Simulation summary

## GeRh2Y (No. 194)
r²SCAN results
interband ε2 (3 eV): 10
interband ε2 (5 eV): 8.5

## AlBa2Ge (No. 38)
r²SCAN results
interband ε2 (3 eV): 12
interband ε2 (5 eV): 5.4

## Mo5TaV4 (No. 123)
r²SCAN results
interband ε2 (3 eV): 23
interband ε2 (5 eV): 15

## Ti4Rh5Zn (P4/mmm)
r²SCAN results
interband ε2 (0.5 eV): 66
interband ε2 (0.75 eV): 38
interband ε2 (1 eV): 26
interband ε2 (1.25 eV): 21
interband ε2 (1.5 eV): 18
interband ε2 (2 eV): 15